Computed values

Formula & Space group & System & Theory & Result \\
\hline
Pb(OH)$_{3}$ & R3 & - & r²SCAN & crystallographic density D$_{x}$ 5.56 g cm⁻³; ΔE vs. competing phases 39 meV atom⁻¹; cohesive energy E$_{c}$ 3.65 eV atom⁻¹ \\
RbAuF$_{2}$ & R$\bar{3}$m & - & r²SCAN & ΔE$_{f}$ -1.83 eV atom⁻¹ \\
CsInCl2F2 & P4/mmm & - & HSE & magnetic moment per atom 0.00 μB/atom \\
LaNiSb & P6$_{3}$/mmc & - & r2SCAN+rVV10 & ΔE$_{f}$ -0.97 eV atom⁻¹ \\
Na$_{2}$CoMnO$_{4}$ & P2/m & - & r²SCAN & crystallographic density D$_{x}$ 4.70 g cm⁻³; cohesive energy E$_{c}$ 4.46 eV atom⁻¹ \\
KPt$_{2}$ScO$_{6}$ & Cmcm & - & r²SCAN & ΔE$_{f}$ -1.65 eV atom⁻¹ \\
Li$_{2}$MgPd$_{3}$In$_{2}$ & Immm & spin polarization neglected & r2SCAN+rVV10 & volume 16.2 Å³ per atom \\
LuPtIn & F$\bar{4}$3m & - & r²SCAN & volume 23.5 Å³ per atom \\